Computed values

| Formula | Case | Functional | Remark | Result |
|---|---|---|---|---|
| methylated amorphous SiO2 (a model of SiOCH), with 2.8 Si-CH3 and 1.4 OH per nm² | reaction O-H* + Ru(EtCp)(NC4H4) → O-Ru(NC4H4)* + EtCpH (Ru(EtCp)(NC4H4) = (ethylcyclopentadienyl)(pyrrolyl)ruthenium), 1.45 nm² cell, gas at 10 Pa | transition-state theory on rev-vdW-DF2//r²SCAN+rVV10 | this method missed its lab check on sticking probabilities; a lower path may exist; one patch of a glass that a learned potential made; the product can fall back, so it assumes a further step that takes 1 s; the slab may have a lower form | log10 of the site-normalised net rate (s⁻¹) at 150 °C, parallel reactions not considered -21.0; log10 of the site-normalised net rate (s⁻¹) at 250 °C, parallel reactions not considered -16.6; log10 of the site-normalised net rate (s⁻¹) at 350 °C, parallel reactions not considered -13.4; log10 of the site-normalised net rate (s⁻¹) at 450 °C, parallel reactions not considered -11.4 |
| amorphous HfO2 with 6.7 OH per 100 Å² of surface | reaction O-H* + HfCl4 → O-HfCl3* + HCl at a full inhibitor layer of benzoic acid (bound by PhCOOH + OH* → C7H5O2* + H2O; 5.0 per nm²), less one molecule per cell,, 1.19 nm² slab cell, gas phase at 10 Pa | transition-state theory on optB88-vdW//r²SCAN+rVV10 | not checked against measurements; a higher saddle may lie on the way; a surface atom is drawn up, over an unknown barrier; an unconfirmed saddle; one patch of a glass that a learned potential made; the inhibitors move aside, over an unknown barrier; with estimated vibrations | log10 of the site-normalised net rate (s⁻¹) at 150 °C, parallel reactions not considered -2.2; log10 of the site-normalised net rate (s⁻¹) at 250 °C, parallel reactions not considered -1.8; log10 of the site-normalised net rate (s⁻¹) at 350 °C, parallel reactions not considered -1.6 |
| bare TiN(100) | reaction Co(CO)3(NO) → O* + C3CoNO3* at a full inhibitor layer of aniline (bound by aniline → C6H6N* + ½ H2; 4.5 per nm²), less one molecule per cell,, 1.78 nm² cell | r²SCAN+rVV10 | not checked against measurements; the top may be a constrained point on the way into the layer | transition-state energy relative to the separated reactants -0.29 eV; inhibitor-induced shift in transition-state energy (inhibited minus uninhibited surface, each at its best site) 1.66 eV |
| bare W(110) slab | reaction MoO2Cl2 → MoO2Cl2* (between the inhibitors) at a full inhibitor layer of ethanol (bound by EtOH → C2H5O* + ½ H2; 6.7 per nm²), less one molecule per cell,, A = 1.48 nm² per cell | r²SCAN+rVV10 | not checked against measurements; the inhibitors move aside, over an unknown barrier; the reference layer relaxed to a lower form; the top may be a constrained point on the way into the layer | transition-state energy relative to the separated reactants -0.64 eV |
| bare Cu(100) slab | reaction HfCl4 → HfCl3* + Cl* at a full inhibitor layer of butanethiol (bound by BuSH → C4H9S* + ½ H2; 5.9 per nm²), 1.01 nm² slab cell, gas phase at 10 Pa | transition-state theory on optB88-vdW//r²SCAN+rVV10 | not checked against measurements; an inhibitor lifts off the surface, over an unknown barrier; includes a rearrangement of the surface; the inhibitors move aside, over an unknown barrier; the product can fall back, so it assumes a further step that takes 1 s; with estimated vibrations | log10 of the site-normalised net rate (s⁻¹) at 150 °C, parallel reactions not considered -23.4; log10 of the site-normalised net rate (s⁻¹) at 250 °C, parallel reactions not considered -21.2; log10 of the site-normalised net rate (s⁻¹) at 350 °C, parallel reactions not considered -19.7 |